DFT results

Formula; Symmetry; Case; Theory; Remark; Result
ordered Ga0.75Al0.25Se0.5S0.5; P3m1; neutral vacancy on the Al sublattice (V_Al), 32 atoms/cell; r²SCAN+D4; -; highest spin moment of any atom 0.071 Bohr magnetons
LiTaRuSi; F-43m; neutral Si on the Ru site (Si_Ru), 32 atoms/cell; LDA; -; highest spin moment of any atom 0.000 Bohr magnetons
scheelite-type yttrium orthovanadate; -; substitutional Cd on the Y site (Cd_Y), 1/4 substitution; r2SCAN; -; highest spin moment of any atom 0.127 Bohr magnetons
delafossite copper gallium oxide; -; substitutional Mo on the Ga site (Mo_Ga), 14.3% Mo substitution; r2SCAN; doubtful: two programs disagree under PBEsol; highest spin moment of any atom 2.486 Bohr magnetons
Sr4RuGaO8; Cmmm; -; r2SCAN; not the ground state; highest spin moment of any atom 1.717 Bohr magnetons
Ag3CuF8; R-3m; -; r2SCAN; -; highest spin moment of any atom 1.088 Bohr magnetons
MnNiSe2; P-3m1; -; HSE06; doubtful; highest spin moment of any atom 4.434 Bohr magnetons
CoPd; P-6m2; (11-20) surface, 5.3 Å thick film; HSE06; -; highest spin moment of any atom 2.522 Bohr magnetons
MgHg2MnTe4; P-4m2; -; r2SCAN; -; highest spin moment of any atom 4.546 Bohr magnetons
matlockite-type terbium oxychloride; -; -; PBEsol+D3; -; highest spin moment of any atom 5.969 Bohr magnetons
3R-silver indium oxide; -; substitutional Hg on the In site (Hg_In), 1/7 substitution; r²SCAN+D4; -; highest spin moment of any atom 0.060 Bohr magnetons
wolframite-type magnesium tungstate; P2/c; substitutional Re on the W site (Re_W), 1/4 substitution; r2SCAN; doubtful: two programs disagree under PBEsol; highest spin moment of any atom 0.461 Bohr magnetons
Mg4AlTaO8; F-43m; Mo substituting for Ta, 1 in 4; r2SCAN; doubtful; highest spin moment of any atom 0.568 Bohr magnetons
La2CoRhO6; R-3; (11-20) surface, 11.2 Å thick film; HSE06; -; highest spin moment of any atom 3.114 Bohr magnetons
Cs2PbCl2At2; I4/mmm; neutral H interstitial, 35-atom cell; DD-RSH-CAM; doubtful: differences from other cells or methods may come from unequal k-meshes, smearings or other settings; highest spin moment of any atom 0.353 Bohr magnetons
Fe5Co2Pt2Ni; P4mm; (110) surface, 5.7 Å thick film; r²SCAN+rVV10; -; highest spin moment of any atom 3.446 Bohr magnetons
CdInGaO4; Cm; substitutional Ag on the Cd site (Ag_Cd), 1/4 substitution; MGGAC; -; highest spin moment of any atom 0.515 Bohr magnetons
KGdPdO3; C2/m; -; r2SCAN; -; highest spin moment of any atom 6.747 Bohr magnetons
Li2EuGeS4; I-42m; (100) surface, 9.7 Å thick film; HSE06; -; highest spin moment of any atom 6.935 Bohr magnetons
Ba2LaNbO6; C2/m; substitutional Ir on the Nb site (Ir_Nb), 1/4 substitution; HISS; doubtful: differences from other cells or methods may come from unequal k-meshes, smearings or other settings; highest spin moment of any atom 1.126 Bohr magnetons
La2FeAlO6; I4/m; -; PBEsol+SOC; not the ground state; "highest spin moment of any atom 3.953 Bohr magnetons; largest single-atom μ_orb (magnitude) 0.020 Bohr magnetons"
yttrium nickelate; Pnma; (001) surface, 5.1 Å thick film; PBEsol; -; highest spin moment of any atom 0.639 Bohr magnetons
hafnium pyrovanadate; Pa-3; substitutional C on the O site (C_O) (next to 2 V), 1/28 substitution; PBEsol; doubtful: two programs disagree under PBEsol; highest spin moment of any atom 0.884 Bohr magnetons
Na2Li2IrO4; C2/m; (001) surface, 12.0 Å thick film; PBEsol; -; highest spin moment of any atom 0.516 Bohr magnetons